Computed values

Task: estimate the MACE-MPA-0 (machine-learned potential) result for cubic CsBi₂ (Fd-3m, No. 227).
Answer: G_H 11.79 GPa, modulus of elasticity (Hill average) 31.48 GPa, second-order elastic constant C11 49.53 GPa, second-order elastic constant C12 22.79 GPa, second-order elastic constant C44 10.84 GPa and Voigt-Reuss-Hill Poisson ratio ν_VRH 0.335

Q: What does PBEsol give for cubic LiBa₂O₆Br (Fm-3m, No. 225)?
A: The G_H is 48.12 GPa, the modulus of elasticity (Hill average) is 122.8 GPa, the second-order elastic constant C11 is 129.8 GPa, the second-order elastic constant C12 is 72.30 GPa and the second-order elastic constant C44 is 67.93 GPa.

Task: estimate the MACE-MPA-0 (machine-learned potential) result for LaAlHfO5 (C2/c).
Answer: G_H 43.49 GPa, modulus of elasticity (Hill average) 117.4 GPa, Voigt-Reuss-Hill Poisson ratio ν_VRH 0.350, aggregate compressional wave velocity V_P 5.356 km/s, isotropic aggregate V_S 2.576 km/s and Debye temperature (elastic) 362.6 K

Q: What does MACE-MPA-0 (machine-learned potential) give for tetragonal Ti₄CoHg (P4/mmm, No. 123)?
A: The G_H is 48.77 GPa, the modulus of elasticity (Hill average) is 129.8 GPa, the second-order elastic constant C11 is 222.4 GPa, the second-order elastic constant C12 is 82.08 GPa, the second-order elastic constant C13 is 103.6 GPa and the second-order elastic constant C33 is 144.5 GPa.

Task: estimate the MACE-MPA-0 (machine-learned potential) result for monoclinic SrCd₂YTe₄ (P2/m, No. 10).
Answer: G_H 12.65 GPa, modulus of elasticity (Hill average) 33.88 GPa, Voigt-Reuss-Hill Poisson ratio ν_VRH 0.340, aggregate compressional wave velocity V_P 3.003 km/s, isotropic aggregate V_S 1.481 km/s and Debye temperature (elastic) 154.6 K

Q: What does HSE06 give for trigonal Rh₂Mg₂Sn (P-3m1, No. 164)?
A: The G_H is 43.25 GPa, the modulus of elasticity (Hill average) is 114.2 GPa, the second-order elastic constant C11 is 188.2 GPa, the second-order elastic constant C12 is 97.53 GPa, the second-order elastic constant C13 is 59.92 GPa and the second-order elastic constant C33 is 154.8 GPa.

Task: estimate the MACE-MPA-0 (machine-learned potential) result for tetragonal ZnOsPd₆ (P4/mmm, No. 123).
Answer: G_H 70.16 GPa, modulus of elasticity (Hill average) 185.6 GPa, second-order elastic constant C11 238.3 GPa, second-order elastic constant C12 150.3 GPa, second-order elastic constant C13 143.0 GPa and second-order elastic constant C33 224.8 GPa

Q: What does MACE-MPA-0 (machine-learned potential) give for orthorhombic Ta₃Ru₄Cu (Pmmm, No. 47)?
A: The G_H is 96.83 GPa, the modulus of elasticity (Hill average) is 258.1 GPa, the Voigt-Reuss-Hill Poisson ratio ν_VRH is 0.333, the aggregate compressional wave velocity V_P is 5.281 km/s, the isotropic aggregate V_S is 2.645 km/s and the Debye temperature (elastic) is 356.9 K.

Q: What does PET-OMat-S (machine-learned potential) give for monoclinic Co₂Cu₃Fe₃ (Pm, No. 6)?
A: The G_H is 53.64 GPa, the modulus of elasticity (Hill average) is 144.7 GPa, the Voigt-Reuss-Hill Poisson ratio ν_VRH is 0.349, the aggregate compressional wave velocity V_P is 5.200 km/s, the isotropic aggregate V_S is 2.503 km/s and the Debye temperature (elastic) is 370.7 K.

Q: What does PET-OMAD-S (machine-learned potential) give for rhombohedral MgAgPt₃Si (R3m, No. 160)?
A: The G_H is 69.60 GPa, the modulus of elasticity (Hill average) is 183.8 GPa, the second-order elastic constant C11 is 279.5 GPa, the second-order elastic constant C12 is 118.1 GPa, the second-order elastic constant C13 is 112.3 GPa and the second-order elastic constant C33 is 292.0 GPa.

Task: estimate the PET-OMat-S (machine-learned potential) result for rhombohedral In₄Ga₃P₃As₄ (R3m, No. 160).
Answer: G_H 30.72 GPa, modulus of elasticity (Hill average) 77.93 GPa, second-order elastic constant C11 100.9 GPa, second-order elastic constant C12 35.71 GPa, second-order elastic constant C13 29.15 GPa and second-order elastic constant C33 115.3 GPa

Q: What does r2SCAN give for orthorhombic ordered Hf₀.₅Ti₀.₅O₂ (Cmmm, No. 65) (on the lattice of HfGeO4)?
A: The G_H is 81.53 GPa, the modulus of elasticity (Hill average) is 223.6 GPa, the Voigt-Reuss-Hill Poisson ratio ν_VRH is 0.371, the aggregate compressional wave velocity V_P is 7.344 km/s and the isotropic aggregate V_S is 3.325 km/s.

Q: What does PET-OMAD-S (machine-learned potential) give for orthorhombic Ca₄ZnCu₅Ga₂ (Amm2, No. 38)?
A: The G_H is 30.79 GPa, the modulus of elasticity (Hill average) is 79.50 GPa, the Voigt-Reuss-Hill Poisson ratio ν_VRH is 0.291, the aggregate compressional wave velocity V_P is 4.402 km/s, the isotropic aggregate V_S is 2.390 km/s and the Debye temperature (elastic) is 305.6 K.

Task: estimate the SevenNet-0 (machine-learned potential) result for FeCo4Ni2 (R3m).
Answer: G_H 65.74 GPa, modulus of elasticity (Hill average) 179.5 GPa, second-order elastic constant C11 334.3 GPa, second-order elastic constant C12 173.9 GPa, second-order elastic constant C13 147.4 GPa and second-order elastic constant C33 399.9 GPa

Q: What does PET-MAD-S 1.6 (machine-learned potential) give for BaYAs (I4/mmm)?
A: The G_H is 23.04 GPa, the modulus of elasticity (Hill average) is 58.48 GPa, the second-order elastic constant C11 is 71.16 GPa, the second-order elastic constant C12 is 28.92 GPa, the second-order elastic constant C13 is 24.81 GPa and the second-order elastic constant C33 is 80.92 GPa.

Task: estimate the PET-OMat-S (machine-learned potential) result for orthorhombic Zr₅Co (Cmmm, No. 65).
Answer: G_H 29.82 GPa, modulus of elasticity (Hill average) 80.91 GPa, Voigt-Reuss-Hill Poisson ratio ν_VRH 0.357, aggregate compressional wave velocity V_P 4.427 km/s, isotropic aggregate V_S 2.090 km/s and Debye temperature (elastic) 254.3 K